Computed values

cubic lithium antimonide / PBEsol+D3(BJ) / calculated Eg: 0.76 eV [experimental value: band gap 1.25 eV (β)]
CSiGe₂ (P4̄m2) / DFT-LDA / calculated Eg: 0.00 eV